First-principles data

| Formula | System | Theory | Remark | Result |
|---|---|---|---|---|
| baddeleyite-type hafnium(IV) oxide | Co interstitial (Coᵢ), charge +3, spin 1, about Ci symmetry, nucleus: Hf with 7 O at 2.03 to 2.24 Å, 3.0 Å from the atom with the most spin, mean of 2 alike | DD-PBE0 on HSE06 geometries | hardly checked against measurements for such a metal; the isotropic part lacks core polarization | Hf-177 isotropic HFCC 7.08 MHz; dipolar ¹⁷⁷Hf hyperfine coupling constant T (A∥ = a_iso + 2T) 0.61 MHz |
| SiCl₂I₂ on CsCl-type RuSi(110) terminated by both Ru and Si | - | rev-vdW-DF2 | this method missed its lab check; some starts fell apart, so it may be short-lived | adsorption energy (negative values indicate binding) -1.09 eV; formation energy ΔEf with respect to gaseous HCl, SiH₄, HI and H₂ -3.95 eV |
| A-lanthanum sesquioxide | oxygen divacancy (VO–VO), charge -2, spin 1, on the O site with 6 La at a mean 2.73 Å and the O site with 4 La at a mean 2.39 Å, about Cs symmetry, nucleus: La with 7 O at 2.32 to 2.74 Å, 6.64 Å from the atom with the most spin, mean of 2 alike | PBEsol on HSE06 geometries | hardly checked against measurements for such a metal; the orbital term is left out, and may be large; the isotropic part lacks core polarization | A_iso(¹³⁹La) 9.81 MHz; anisotropic ¹³⁹La hyperfine coupling constant b (A∥ = a + 2b) -0.19 MHz |
| MeCN adsorbed on hydroxylated α-Al2O3(0001), with 15.3 bridging OH per nm² | 0.73 intact molecules per nm² | HSE06-D3//r²SCAN+rVV10 | not checked against measurements | E_ads (negative for stable adsorption) -0.54 eV |